We ran TASK on r²SCAN geometries on Zn2SnO4 (P4122) with Ta on 12.5% of the Zn sites (3.1×10²¹ cm⁻³) (periodic array of neutral dopants, site beside 6 O, at the undoped r2SCAN lattice, site symmetry 1, no spin-orbit coupling) (remark: not checked against measurements; its carriers are neither clearly free nor bound) and found that its mean energy of the second-lowest majority-spin tantalum d level in the conduction band above the valence band maximum is 5.56 eV, its onset of the second-lowest majority-spin Ta d-derived conduction-band level above the VBM is 4.83 eV, its upper edge of the second-lowest majority-spin Ta d resonance in the conduction band relative to the VBM is 6.11 eV, its filling of the second-lowest majority-spin Ta d level in the conduction band is 0.0 % and its percentage of the second-lowest majority-spin Ta d level in the conduction band residing on the Ta atom is 53 %.